First-principles data

Formula, Space group, Theory, Remark, Energy of mixing from KAlS2 and KAlSe2 in the C2 structure [meV/atom]
K₂Al₂SeS₃, P1, DFT-HSE06, doubtful: it includes the strain energy of another functional's geometry, -2.039